ωB97M-V//ωB97X-D3(BJ) run on AsOCl⁻ formation by electron attachment to gas-phase AsO2Cl with loss of a neutral oxygen atom (remark: not checked against measurements) finished: E_th (thermochemical, 0 K) = 0.95 eV
PBE0-D3(BJ)//ωB97X-D3(BJ) run on gas-phase GeF2⁺ production via e⁻ + GeF2(OH) → GeF2⁺ + OH + 2e⁻ (remark: not checked against measurements) finished: E_th (thermochemical, 0 K) = 13.36 eV
optB88-vdW//r2SCAN+rVV10 run on amorphous SiO2 with 4.1 OH per nm², tricarbonyl(trimethylenemethane)ruthenium adsorbed on a full inhibitor layer of tris(dimethylamino)(methyl)silane (bound by SiMe(NMe2)3 + H* → SiC5H15N2* + C2H7N; 1.4 per nm²), less one molecule per cell,, 1.45 nm² cell (remark: not checked against measurements; one patch of a glass that a learned potential made; the slab has a lower form) finished: molecular ΔE_ads (negative for binding) = -0.99 eV
HISS run on interstitial H in amorphous InGaZnO4 of low density (5.53 g/cm³), mean over sites (remark: a learned potential made the glass; not checked against measurements) finished: E_CBM − ε(+1/-1) (hydride only for q = -1) = -0.36 eV
PBEsol run on 2×1 Si(001) surface (clean except at the reaction site), band of the Si-H stretch of SiH bonded to Ge and two Si (one mode per cell) at the reacting site before the step H* + H* → H2(g) (at the two atoms of one dimer (Si-H and Ge-H)), cell area 2.4 nm² (remark: not checked against measurements; rough, from few k-points) finished: per-cell infrared absorption intensity summed over x and y in the surface plane = 22 km/mol
HSE06 run on Ge replacing one P atom in isolated phosphorene (remark: such sites, shapes and spins missed their lab check) finished: total spin magnetization for charge state +1 = 0.0 μ_B, d_min(Ge–P) in charge state +1 = 2.33 Å, Bader partial charge on the Ge atom, cell charge +1 = 0.65 e, total spin magnetization for charge state 0 = 1 μ_B, d_min(Ge–P) in charge state 0 = 2.34 Å, Bader partial charge on the Ge atom, cell charge 0 = 0.60 e
rev-vdW-DF2 run on reaction Mo(CH2CHCH2)Cp(CO)2(g) + 1/8 (CH3)3CNH2(g) → Mo(s) + 11/4 CH3CCH(g) + 1/8 CH3CN(g) + 2 CO(g) (remark: this method missed its lab check, putting depositions too far uphill) finished: reaction energy without zero-point or thermal corrections = 6.40 eV, ΔG at 200 °C with each gas at 1 bar = 3.00 eV, ΔG at 300 °C with each gas at 1 bar = 2.36 eV, ΔG at 400 °C with each gas at 1 bar = 1.72 eV
LAK run on oxygen vacancy defect in an amorphous HfO2 capacitor with top and bottom W(110) electrodes, site in the amorphous HfO2 film with 2 Hf bonds, 9.6 Å from the electrode's outermost plane at interface 1, 8.8×10¹³ cm⁻² (remark: one site in one model; only metastable here; another charge is nearly as low) finished: charge state at the electrode Fermi level = 0.00 e, ΔN_Bader of the electrode due to the defect (positive for electrons gained) = 0.02
r2SCAN+rVV10//rev-vdW-DF2 run on splitting of surface-bound HCOOH into surface-bound CHOH and one O adatom on Ru(0001) with C6H5C2H5 preadsorbed at an areal density of 1.3 nm⁻², 1.59 nm² cell, PhEt: ethylbenzene (remark: the same calculation in rev-vdW-DF2 missed its lab check on clean surfaces' barriers; an adsorbed state may be short-lived) finished: E_TS − E(separately adsorbed products) = 1.07 eV
ωB97M-V//r2SCAN+rVV10 run on a-Al2O3 surface terminated by OH (7.2 nm⁻²), with Ru(dmbd)(CO)2 chemisorbed through loss of CO from Ru(dmbd)(CO)3, reaction Ru(dmbd)(CO)2* + H2 → RuH(CO)2(dmbd·H)*, 1.11 nm² supercell (remark: not checked against measurements; a higher saddle may lie on the way; an unconfirmed saddle; one patch of a glass that a learned potential made; the slab has a lower form) finished: activation energy from the adsorbed state = 1.05 eV, ΔE_TS (vs. separated reactants) = 0.93 eV
transition-state theory on rev-vdW-DF2//r2SCAN+rVV10 run on bare TiSi2(001) in the C54 phase, reaction hexyne → C6H9* + H* (by C-H scission; hexyne = 3-hexyne), 1.57 nm² surface unit cell, gas-phase pressure of 10 Pa (remark: this method missed its lab check on sticking probabilities; assumes that the H is carried off; the adsorbed molecule has a nearly broken bond; the slab has a lower form) finished: log10 of the net turnover frequency in s⁻¹ at 150 °C, neglecting competing reactions = 4.4, log10 of the net turnover frequency in s⁻¹ at 250 °C, neglecting competing reactions = 4.4, log10 of the net turnover frequency in s⁻¹ at 350 °C, neglecting competing reactions = 4.4, log10 of the net turnover frequency in s⁻¹ at 450 °C, neglecting competing reactions = 4.3
rev-vdW-DF2 run on reaction CH3CNCH3* + O* → CH3NCCH2* + OH* on the Cu(111) surface (remark: this method missed its lab check) finished: activation barrier from reactants adsorbed at infinite separation = 0.67 eV
ωB97X-D3(BJ) run on product complex in the WF5 + SiCl3F abstraction channel of the gas-phase WF6 + SiCl3 reaction, doublet state finished: entropy difference ΔS vs. free reactants (298 K, 1 bar) = -140.7 J/(mol K), sum of Hirshfeld atomic charges Σq over the fragment from reactant 1 = -0.29 e, α minus β electron population on the first reactant's atoms = 1.00
HSE06 (relaxed in HSE06) run on F_O defect in a-In-Ga-Zn-O with a cation ratio of In:Ga:Zn = 1:4:1, O site, d(Ga–O) = 1.81, 1.93, 1.94 Å in the defect-free cell, E_F = E_CBM, chemical potentials from ½F2 and ½O2 (remark: a learned potential made the glass; not checked against measurements; one site in one model) finished: energy required to form the defect in charge state +1 = -0.19 eV
scalar-relativistic r2SCAN run on pair of neutral C and Nb atoms in vacuum, lowest-energy state found, classical scattering from the repulsive branch, as a function of c.m. collision energy (remark: not checked against measurements) finished: transport cross section at 100 eV = 2.42 Å², transport cross section at 300 eV = 1.44 Å², transport cross section at 1000 eV = 0.673 Å², transport cross section at 3000 eV = 0.293 Å²
harmonic transition-state theory on rev-vdW-DF2 run on the reaction SiHF2* → SiHF* + F* on W(110) (remark: this method missed its lab check on barriers) finished: lg(k_fwd/s⁻¹) at 200 °C = 9.7, lg(k_fwd/s⁻¹) at 300 °C = 10.2, lg(k_fwd/s⁻¹) at 400 °C = 10.6, log10(k_rev/s⁻¹) at 300 °C, per site at unit coverages = 8.7